{"compound": "coincidence interface of Ru(0001) with Si-terminated 3C-SiC(111)", "system": "4:3 heterointerface supercell, azimuthal angle 30°, misfit strain of 1.4% and 1.4% accommodated in SiC", "method": "r2SCAN", "remark": "not checked against measurements; an idealized interface", "work of separation for cleavage within the Ru, with its interfacial layer left attached [J/m^2]": 5.15}
{"compound": "coincidence interface of Ru(0001) with N-terminated WC-type TaN(0001)", "system": "16:13 heterointerface supercell, azimuthal angle 13.9°, misfit strain of 2.2% and 2.2% accommodated in TaN", "method": "r²SCAN+rVV10", "remark": "not checked against measurements; an idealized interface; its electronic or magnetic state is unsure", "work of separation for cleavage within the Ru, with its interfacial layer left attached [J/m^2]": 6.62}
{"compound": "coincidence interface of Ru(0001) with bcc Ta(110)", "system": "heterointerface cell of 6:5 surface cells at 19.5°, Ta lattice strained to fit by 0.2% and -1.8%", "method": "RPBE", "remark": "not checked against measurements; an idealized interface", "work of separation for cleavage within the Ru, with its interfacial layer left attached [J/m^2]": 4.03}
{"compound": "coincidence interface of Ru(0001) with Ti-terminated TiN(111)", "system": "16:13 heterointerface supercell, azimuthal angle 13.9°, misfit strain of 0.3% and 0.3% accommodated in TiN", "method": "RPBE", "remark": "not checked against measurements; an idealized interface", "work of separation for cleavage within the Ru, with its interfacial layer left attached [J/m^2]": 4.19}